gas-phase dissociative electron attachment e⁻ + PhNMe2 → C7H8N⁻ (SMILES C[N]c1ccccc1) + CH3, parent molecule: N,N-dimethylaniline / CCSD(T)//ωB97X-D3(BJ) (remark: not checked against measurements) / thermochemical reaction threshold ΔE(0 K): 1.36 eV
W(NtBu)2(NMe2)2 adsorbed on bare β-Si3N4(0001), intact molecule, surface coverage 0.67 nm^-2 / HSE06-D3//r2SCAN+rVV10 (remark: not checked against measurements; partly dissociated, with a bond stretched by over 18%; the surface is metastable, as it has a lower form) / adsorption energy, negative when adsorption is favourable: -5.99 eV
a-LaAlO₃, reaction Al-O + H2O → Al-OH + H-O of one molecule with one Al-O bond, at a representative 1.75 Å Al–O bond, attacked Al coordinated by 4 O, leaving O by 2 Al and 2 La at 85°, 121° and 126° to the bond / r2SCAN+rVV10 (remark: barely checked against measurements; a learned potential made the glass; other bonds change too; probably about 0.2 eV too low, to judge by coupled cluster on molecules; the search is unsure in glasses with a metal; includes the molecule's move from another atom, where it may react more easily) / E_act with respect to the molecule's most favorable state next to the bond: 0.66 eV
solution-phase Si-Si bond oxidation of Si(SiH₃)F₂-SiH₃ (Si cluster model, oxidizer: H₂O₂, solvent: water), stepwise oxidation mechanism, +1 explicit H2O, 1 M etchant / ωB97M-V/C-PCM//B3LYP-D4 (remark: this method missed its lab check) / ΔG‡(25 °C, largest rise from reactants or any earlier minimum): 117.1 kJ mol⁻¹ / log₁₀(k_TST/s⁻¹) per bond (25 °C, [etchant] = 1 M): -7.7
NO adsorbate on F-modified α-cristobalite SiO₂(101) (F: 4.9 nm⁻²), intact molecule, surface coverage 0.61 nm^-2 / RPBE-D3//r2SCAN+rVV10 (remark: not checked against measurements) / adsorption energy, negative when adsorption is favourable: -0.13 eV
amorphous Ga₂O₃, O atom (bonded to 3 Ga; 3.33 Å from the defect) at an O vacancy (charge +2; the missing O was bonded to 3 Ga; nearest metals Ga at 1.6 Å, Ga at 2.1 Å, Ga at 2.2 Å, Ga at 3.1 Å and Ga at 3.3 Å) / LAK on r2SCAN geometries (remark: such values missed their lab check; a learned potential made the glass; includes a lasting rearrangement of the glass) / oxygen-17 quadrupolar coupling C_Q: 5.76 MHz
the reaction Ir(CH2CHCH2)3* → Ir(CH2CHCH2)2(CH2CHCH)* + H* on Ir(211) precovered with 7.7 NH per nm², 1.82 nm² cell / harmonic transition-state theory on RPBE//rev-vdW-DF2 (remark: the layer rearranges into a higher form than its reference, and a lower one may exist; may be too fast, as any rise to the separated fragments isn't counted; the reactant is unbound in this method, so this means little) / lg(k_fwd/s⁻¹) at 200 °C: 9.6 / lg(k_fwd/s⁻¹) at 300 °C: 10.1 / lg(k_fwd/s⁻¹) at 400 °C: 10.5
Ni₂Al₃ (space group P3̄m1), vanadium substituting for aluminum, most favorable crystallographically distinct site / DFT-r2SCAN / QTAIM atomic charge q(V): 1.07 e / local magnetic moment on V: 1.11 μB / Ω_rel: 1.1 Å³ / shortest V-Ni interatomic distance: 2.41 Å / shortest V-Al interatomic distance: 2.88 Å